First-principles data

With HSE03, we obtain for O substituting for C (site 1 of 2) in Nb4WC2N3 (space group P3m1) (1 in 8) a DOS near E$_{F}$ (about ±0.4 eV) of 0.218 states/eV per atom. Calculations on the (11-20) facet of rhombohedral Ga$_{5}$N$_{2}$PAs$_{2}$ (space group R3m) (d$_{slab}$ = 7.3 Å) with hybrid DFT (HSE06) yield an ionization potential of 5.55 eV.